Computed values

Formula & Symmetry & System & Theory & Result & observed \\
\hline
Cr3Mo2O12 & Cm, No. 8 & - & r²SCAN+U & density 4.85 g/cm³; energy above competing phases 154 meV/atom & - \\
In2WN2 & P-6m2, No. 187 & - & r²SCAN & density 9.54 g/cm³; cohesive energy 4.75 eV/atom; states at Fermi level 0.25 per eV per atom & - \\
Li2Ti2VN5 & P21/c, No. 14 & - & r²SCAN & density 3.54 g/cm³; energy above competing phases 15 meV/atom; cohesive energy 5.48 eV/atom & - \\
Mg3ScAlN4 & C2/c, No. 15 & - & r²SCAN & density 3.18 g/cm³; energy above competing phases 16 meV/atom; cohesive energy 4.89 eV/atom & - \\
CdIn2SnSb4 & I-42m, No. 121 & - & r²SCAN+rVV10 & density 5.70 g/cm³; energy above competing phases 0 meV/atom; cohesive energy 2.79 eV/atom; states at Fermi level 0.00 per eV per atom & - \\
IrSb2O5 & Cc, No. 9 & - & r²SCAN+rVV10 & density 8.70 g/cm³; energy above competing phases 100 meV/atom; cohesive energy 4.69 eV/atom; states at Fermi level 0.18 per eV per atom & - \\
Sr3BiO5 & Cc, No. 9 & - & r²SCAN & density 5.85 g/cm³; energy above competing phases 55 meV/atom; cohesive energy 4.82 eV/atom & - \\
SrLaFeMoO6 & P-42c, No. 112 & - & r²SCAN+U & density 6.31 g/cm³; energy above competing phases 34 meV/atom & - \\
suolunite (Ca2Si2O5(OH)2·H2O) & - & - & r²SCAN & density 2.72 g/cm³; energy above competing phases -1 meV/atom; cohesive energy 5.29 eV/atom & density = 2.69 g/cm³ (suolunite, calculated from X-ray cell) \\
WMoN4 & Pc, No. 7 & spin polarisation off & r²SCAN & density 9.92 g/cm³; cohesive energy 5.61 eV/atom; states at Fermi level 0.298 per eV per atom & - \\
Mo4B & P4/nbm, No. 125 & - & r²SCAN & density 9.32 g/cm³; energy above competing phases 295 meV/atom; cohesive energy 5.66 eV/atom; states at Fermi level 0.72 per eV per atom & - \\
CaAgSe2 & Cm, No. 8 & - & r²SCAN & density 4.97 g/cm³; energy above competing phases 31 meV/atom; cohesive energy 3.69 eV/atom; states at Fermi level 0.16 per eV per atom & - \\
BaNiO3-type barium zirconium selenide & - & - & r²SCAN+rVV10 & density 5.46 g/cm³; energy above competing phases 76 meV/atom; cohesive energy 5.15 eV/atom; states at Fermi level 0.04 per eV per atom & - \\
IrI2Br2 & P-1, No. 2 & spin polarisation off & r²SCAN+rVV10 & density 6.42 g/cm³; cohesive energy 2.95 eV/atom & - \\
BiGaO2(CO3) & P212121, No. 19 & - & r²SCAN+rVV10 & density 6.06 g/cm³; cohesive energy 5.08 eV/atom & - \\
W4B & P-4m2, No. 115 & - & r²SCAN & density 18.11 g/cm³; energy above competing phases 11 meV/atom; cohesive energy 7.76 eV/atom; states at Fermi level 0.34 per eV per atom & - \\
Fe3C4H6S3 & C2/m, No. 12 & - & r²SCAN & density 2.31 g/cm³; energy above competing phases 38 meV/atom; cohesive energy 4.50 eV/atom & - \\
Pd2C & Cmcm, No. 63 & - & r²SCAN & density 9.61 g/cm³; energy above competing phases 96 meV/atom; cohesive energy 5.18 eV/atom; states at Fermi level 1.10 per eV per atom & - \\
TiV2O4 & Ama2, No. 40 & - & r²SCAN+U & density 4.64 g/cm³; energy above competing phases 68 meV/atom & - \\
Ca2HfH8 & P-3m1, No. 164 & - & r²SCAN & density 4.53 g/cm³; energy above competing phases 147 meV/atom; cohesive energy 3.07 eV/atom; states at Fermi level 0.03 per eV per atom & - \\
hafnium sesquioxide & P-4m2, No. 115 & - & r²SCAN & density 12.25 g/cm³; energy above competing phases 108 meV/atom; cohesive energy 7.57 eV/atom; states at Fermi level 0.12 per eV per atom & - \\
Na3PbTe & R-3m, No. 166 & - & r²SCAN+rVV10 & density 4.28 g/cm³; energy above competing phases 51 meV/atom; cohesive energy 2.51 eV/atom; states at Fermi level 0.05 per eV per atom & - \\
Pd2SnBi2 & P-3m1, No. 164 & - & r²SCAN+rVV10 & density 10.19 g/cm³; energy above competing phases 116 meV/atom; cohesive energy 3.72 eV/atom; states at Fermi level 0.34 per eV per atom & - \\
AlRhO3 & R-3, No. 148 & spin polarisation off & r²SCAN+U & density 6.14 g/cm³ & - \\
CoMoN2 & P63/mmc, No. 194 & - & GGA-PBEsol & density 8.63 g/cm³; energy above competing phases 68 meV/atom; states at Fermi level 0.53 per eV per atom & - \\
PbGeTe2 & R3m & - & r²SCAN+rVV10 & density 7.29 g/cm³; energy above competing phases 47 meV/atom; cohesive energy 3.27 eV/atom & - \\
Cu3Mg3MnO8 & C2/m, No. 12 & - & r²SCAN+rVV10 & density 4.97 g/cm³; energy above competing phases 68 meV/atom; cohesive energy 4.85 eV/atom & - \\
RbBa2BiTe & Pnma, No. 62 & - & r²SCAN+rVV10 & density 5.13 g/cm³; energy above competing phases 83 meV/atom; cohesive energy 3.39 eV/atom & - \\
Cu5O4F & P2/c, No. 13 & - & r²SCAN & density 5.98 g/cm³; energy above competing phases 24 meV/atom; cohesive energy 4.04 eV/atom; states at Fermi level 0.05 per eV per atom & - \\
Mo3Ge2 & I4/mmm, No. 139 & - & r²SCAN & density 9.41 g/cm³; energy above competing phases 121 meV/atom; cohesive energy 4.96 eV/atom; states at Fermi level 0.44 per eV per atom & - \\
K5Ag6TbCu2F32 & P2 & - & HSE & density 3.75 g/cm³; energy above competing phases 21 meV/atom & - \\
Zr3O & R-3m, No. 166 & - & r²SCAN & density 6.64 g/cm³; energy above competing phases 55 meV/atom; cohesive energy 6.44 eV/atom; states at Fermi level 0.61 per eV per atom & - \\